Calculated properties

With DFT-PBEsol, we obtain for W2Nb2CN3 (#6) a cell parameter a of 5.674 Å, a b lattice parameter of 2.908 Å and a c of 5.786 Å. Calculations on HfTa2C3 (P-3m1) with DFT-PBEsol yield a near-Fermi-level density of states (DOS, window half-width ≈ 0.4 eV) of 0.281 states/eV per atom.